| Crystal | Case | Theory | Remark | Shortest bond length O-Al [Å] | Longest bond length O-Al [Å] |
|---|---|---|---|---|---|
| F-terminated amorphous Al₂O₃ (7.2 F nm⁻²) | surface O atom (bonded to 3 Al; 3.7 Å below the adsorbate-free surface's top heavy atom) beside intact adsorbed AlMe2(OiPr), at a coverage of 0.90/nm² | r2SCAN+rVV10 | one small patch, and a learned potential made the glass; the surface is metastable, as it has a lower form; a bond of the surface opens | 1.78 | 1.86 |